Simulation summary

formula	space group	case	functional	remark	result
amorphous Ga-Zn oxide (Ga:Zn = 1:1)	-	Zn atom (bonded to 4 O at 1.94 to 2.01 Å) (the lower in coupling of 2 such), defect-free, quenched sample 8	HSE06 on r2SCAN geometries	such values missed their lab check; a learned potential made the glass	quadrupole coupling C_Q of ⁶⁷Zn -14.4 MHz
a-In-Zn-O (cation ratio In:Zn = 2:1)	-	O atom (bonded to 2 In and 2 Zn; 2.86 Å from the defect) at interstitial H (charge +1; as a hydroxyl; nearest metals In at 2.6 Å, Zn at 2.6 Å, In at 2.7 Å, In at 2.7 Å and In at 3.0 Å)	r²SCAN	not checked against measurements; a learned potential made the glass; includes a lasting rearrangement of the glass; without the cell's charged background, about 0.2 eV higher per unit of positive charge; with the core hole its sign may differ	initial-state O 1s binding-energy shift (relative to its element's mean in the defect-free film) 0.26 eV; initial-state O 1s binding-energy shift (relative to the same atom without the defect) 0.12 eV
fluorinated m-HfO2(-111) at a coverage of 18.3 F atoms nm⁻²	-	surface F atom (bonded to Hf, and to Mg of the adsorbate; 0.1 Å above the adsorbate-free surface's top heavy atom) beside intact adsorbed MgCp2, 0.76 nm⁻² coverage	PBEsol ΔSCF on r2SCAN+rVV10 geometries	its lab check passed, but had no case like this; the surface is metastable, as it has a lower form; partly dissociated, with a bond stretched by over 18%; a bond of the surface opens	core-level F 1s binding energy (from the vacuum level of the adsorbate-free surface, calibrated to one measured line) 692.50 eV
Si-terminated IrSi(011) with one Si atom in the surface plane replaced by Zr	-	axes chosen so that b < a < c	BEEF-vdW on rescaled rev-vdW-DF2 geometries	the same calculation in rev-vdW-DF2 missed its lab check on pure metals	substitution energy (Zr taken from solid Zr, Si returned to solid Si) -0.11 eV
Ga2O3 in the amorphous state	-	Ga atom (bonded to 4 O at 1.83 to 1.88 Å), sample 7, generated by quenching, no defect introduced	HSE06 on r2SCAN geometries	such values missed their lab check; a learned potential made the glass	quadrupole coupling C_Q of ⁷¹Ga 7.1 MHz
an extra Si atom in amorphous Zr41Si11N48	-	relaxed from the largest voids, mean over sites	r²SCAN	a learned potential made the glass	Bader charge of Si (at rest) 0.28 e; Bader volume of Si (at rest) 17.4 Å³; magnetic moment of Si (at rest) 0 μB; distance from Si to its nearest atom (at rest) 2.07 Å
reaction of WBr5(g) with 5/8 Si2H6(g) to give W(s), 5/4 SiBr4(g) and 15/8 H2(g)	-	-	ωB97M(2) with measured sublimation enthalpies	the same calculation in ωB97M-V missed its lab check	reaction enthalpy at 298 K -3.20 eV
Ge4Se3S	P-1	interstitial K, an ordered alloy	r2SCAN+rVV10	the guest may have taken a host atom's site; this charge state isn't settled	distance from the K atom to its nearest neighbour, S (charge -1) 2.94 Å
gaseous Mo(allyl)2	-	name: bis(allyl)molybdenum	CCSD(T)//ωB97X-D3(BJ)	not checked against measurements; a ground state's spin is unsure	vertical ionization energy 6.84 eV; adiabatic ionization energy 6.32 eV; vertical electron affinity 0.30 eV; adiabatic electron affinity 0.84 eV; anion vertical detachment energy 1.35 eV
diamond (carbon)	-	complex formed by O at a substitutional site and S at a substitutional site, charge +1, spin 1/2, about Cs symmetry, nucleus: S with 3 C at 1.68 to 1.72 Å, part of the defect, 2.71 Å from the atom with the most spin	DD-PBE0 on HSE06 geometries	the isotropic part lacks core polarization	isotropic ³³S hyperfine coupling a 27.0 MHz; axial ³³S hyperfine coupling b (A∥ = a + 2b) 2.14 MHz
alpha-quartz silicon dioxide	-	complex formed by Hf replacing Si and Hf replacing Si, charge +1, spin 1/2, about C1 symmetry, nucleus: Si with 4 O at 1.59 to 1.63 Å, 3.53 Å from the atom with the most spin	HSE06	the isotropic part lacks core polarization	isotropic ²⁹Si hyperfine coupling a 3.05 MHz; axial ²⁹Si hyperfine coupling b (A∥ = a + 2b) -0.42 MHz
rhombohedral lanthanum aluminum oxide	R-3c, #167	complex formed by Hf replacing Al and Sr replacing La, charge-state-specific ground-state geometry	HSE06	rough, as the host's stress is far from linear; not checked against measurements	relaxation volume (charge 0) 15.7 Å³; slope of the formation energy with tensile biaxial strain in the (001) plane (charge 0) -306 meV/%; slope of the formation energy with tensile strain under uniaxial stress along [100] (charge 0, minimum over orientations) -74 meV/%; slope of the formation energy with tensile strain under uniaxial stress along [100] (charge 0, maximum over orientations) -58 meV/%
reaction Ta((CH3)3CN)(N(CH3)2)3(NH3)* → Ta((CH3)3CN)(N(CH3)2)2(NH3)* + N(CH3)2* on N-terminated ε-TaN(10-11)	-	-	rev-vdW-DF2	-	Ta-N distance in the transition state (breaking bond) 2.82 Å; magnitude of the transition state's imaginary frequency (rigid slab) 26 cm-1; net Bader charge on the adsorbate in the transition state -0.15 e; zero-point correction to the forward barrier -0.02 eV
amorphous In2O3	-	O atom (bonded to 4 In; 2.91 Å from the defect) at interstitial H (charge -1; as H on metal; nearest metals In at 1.7 Å, In at 3.1 Å, In at 3.1 Å, In at 3.2 Å and In at 3.5 Å)	r²SCAN	not checked against measurements; a learned potential made the glass; usually not the lowest form at this charge; includes a lasting rearrangement of the glass; without the cell's charged background, about 0.2 eV higher per unit of positive charge; with the core hole its sign may differ	initial-state O 1s binding-energy shift (relative to its element's mean in the defect-free film) -0.03 eV; initial-state O 1s binding-energy shift (relative to the same atom without the defect) 0.22 eV
dication [Co(C2H8N2)3]²⁺ in water	-	octahedral, quartet, ligand bound by 6 amine N; ligand, in any protonation state: ethylenediamine	ωB97M-V/SMD//B3LYP-D4 with no outer waters	-	Wiberg bond order from Co to the ligand's amine N 0.18
gas-phase dissociative ionization e⁻ + YCl3(NMe3) → YCl3⁺ + NMe3 + 2 e⁻	-	-	ωB97M-V//ωB97X-D3(BJ)	not checked against measurements	thermochemical threshold energy at 0 K 12.35 eV
polar orthorhombic HfO2 (space group 29) with cation-site La at 6.25% and compensating O vacancies on 1.56% of the O sublattice	-	Hf30La2O63 SQS (one configuration), (001) film strained biaxially by -2%, collective polarization reversal with role reversal of polar and spacer layers	r2SCAN+rVV10	this method missed its lab check; real films switch at far lower fields	intrinsic coercive field from the path's steepest slope (forward) 15.9 MV/cm; intrinsic coercive field from the path's steepest slope (backward) 6.8 MV/cm
β-phase Si3N4 (0001) surface with areal densities of 6.0 NH2/nm² and 6.0 NH/nm²	-	band of the N-H stretch of weakly hydrogen-bonded NH bonded to two Si (one mode per cell) at the reacting site after the step N-H* + MoCl5 → N-MoCl4* + HCl, 1.5 nm² supercell	r2SCAN+rVV10	not checked against measurements; other bonds also changed, which the equation doesn't show; the product may have lower forms	infrared intensity (per cell, field normal to the surface) 27 km/mol
a-In-Zn-O (cation ratio In:Zn = 1:2)	-	O atom (bonded to 3 In and 1 Zn; to 3 In and 2 Zn without the defect; 2.13 Å from the defect) at interstitial H (charge -1; as a hydroxyl; nearest metals Zn at 2.4 Å, In at 2.5 Å, Zn at 2.6 Å, In at 2.7 Å and Zn at 2.7 Å)	LAK on r2SCAN geometries	such values missed their lab check; a learned potential made the glass; it may ionize in a larger cell; metals trap two of the electrons, and in HSE06 such forms are almost never as stable as charge +1; the sign means little, as η is near 1	quadrupole coupling C_Q of ¹⁷O -1.92 MHz
bare NiSi(010), in the setting Pnma, whose b is the shortest axis	-	C atom (bonded to O and Ni) of intact adsorbed Ni(CO)4, coverage 0.89 per nm²	r2SCAN+rVV10	the thin slab distorts; the surface is metastable, as it has a lower form; partly dissociated, with a bond stretched by over 18%; at best metastable, as a reacted form is lower	bond length C-O 1.14 Å; bond length C-Ni 1.77 Å; height above the adsorbate-free surface's top heavy atom 3.9 Å
cassiterite (stannic oxide)	-	complex formed by Al replacing Sn and N replacing O, C1-symmetric defect with net charge +4	HSE06 at r2SCAN's lattice	the defect has a further local mode, which wasn't calculated	mean distance from N to 2 O neighbours (for the defect's N) 1.250 Å; mean distance from Al to 3 O neighbours (for the defect's Al) 1.759 Å
a-Ga-Zn-O (cation ratio Ga:Zn = 5:1)	-	O atom (bonded to 2 Ga at 1.79 to 1.81 Å), sample 3, generated by quenching, no defect introduced	HSE06 on r2SCAN geometries	such values missed their lab check; a learned potential made the glass	quadrupole coupling C_Q of ¹⁷O -5.71 MHz
bare (110)-oriented GaAs substrate	-	etch step *GaF2 + HF(g) → *GaF2-F + H (on 1 As), where F is shared with Ga (HF splitting its H-F bond; once the site has reacted with 2 HF), 1.35 nm² supercell	r2SCAN+rVV10	not checked against measurements	adsorption energy before reaction (negative if bound) -0.72 eV; reaction energy (from the separated reactants to the product) -0.75 eV
iridium (Ir)	Fm-3m, #225	free-standing 5.12 nm thick (111) film, conduction along [1-21] at 300 K, 23 atomic planes thick	PBEsol on rescaled r2SCAN geometries	not checked against measurements	ballistic conductance per width (Fermi level shifted by -0.2 eV) 113 G₀/nm; ballistic conductance per width (Fermi level shifted by -0.1 eV) 111 G₀/nm; ballistic conductance per width (Fermi level shifted by +0.1 eV) 109 G₀/nm; ballistic conductance per width (Fermi level shifted by +0.2 eV) 110 G₀/nm
single W adatom on monolayer h-BN under 1.5% of biaxial tension	-	-	r2SCAN+rVV10	functionals disagree on its spin	distance to the nearest B atom (at the easiest hop's saddle) 2.71 Å; height above the clean surface's outermost atom (at the easiest hop's saddle) 2.75 Å; Bader charge (at the easiest hop's saddle) 0.10 e; magnitude of its Hirshfeld spin moment (at the easiest hop's saddle) 5.54 μB
ruthenium metal (Ru)	P63/mmc, #194	ordered alloy with Hf on 1 of 16 Ru sites, cell formula Ru15Hf, SG P-6m2, charge 0, tensile axis [0001], other σ_ij = 0	PBEsol	-	true tensile stress (at 1% tensile strain) 5.14 GPa; true tensile stress (at 2.5% tensile strain) 12.3 GPa; true tensile stress (at 5% tensile strain) 22.5 GPa; true tensile stress (at 7.5% tensile strain) 30.8 GPa; true tensile stress (at 10% tensile strain) 35.8 GPa; true tensile stress (at 12.5% tensile strain) 36.7 GPa
interstitial H near the interface of Si2N2O on Si(001)	-	0.8 Å into the amorphous Si2N2O from interface 1, bonded to 1 Si at charge +1, bonded to 1 Si at charge -1	HSE06	one site in one model; includes a wider rearrangement of the stack; this method missed its lab check; includes rebonding	mass-weighted displacement ΔQ between the charge states (0/-1) 8.8 amu^½ Å
initially clean Nb(110) after adsorption of 1.1 S atoms per nm²	-	removal of one surface atom as Nb(g), surface unit cell of 0.92 nm²	RPBE//r2SCAN+rVV10	not checked against measurements; an upper bound	removal energy (at the easiest site found, with any ligands taken from the surface) 7.69 eV
Mg in place of Si at the coincident-lattice interface between the Si-terminated (111) face of CoSi2 and a graphene bilayer	-	substituting for Si 4.6 Å from the interface plane, one solute atom per 1.10 nm², matched at 3:7 surface cells, rotated by 10.9°, graphene strained by 0.1% and 0.1%	r2SCAN+rVV10	not checked against measurements; an idealized interface, with no sites tried inside the graphene	segregation energy from a substitutional site in bulk CoSi2 (negative if bound) -0.11 eV
adsorbed I atom on the Si-terminated NiSi2(111) surface precovered with 15.6 Ni atoms/nm²	-	1.15 nm² surface supercell	rev-vdW-DF2	-	net Bader charge on the adsorbate -0.23 e; work function change on adsorption -0.06 eV; highest harmonic wavenumber of the adsorbate 102 cm-1
hafnium monocarbide (HfC)	Fm-3m, #225	Na interstitial	PBEsol on r2SCAN geometries	not checked against measurements	solution energy (against bulk Na) 8.98 eV
the reactant complex of the gas-phase ligand exchange WOF4 + Al(C2H5)3 → WO(C2H5)F3 + Al(C2H5)2F	-	singlet	ωB97X-D3(BJ)	-	entropy at 298 K and 1 bar relative to the separated reactants -170.4 J/(mol K); W-C distance (additional bond between the two reactants) 3.09 Å; W-C Mayer bond order (additional bond between the two reactants) 0.16; total Hirshfeld charge on the first reactant's atoms 0.15 e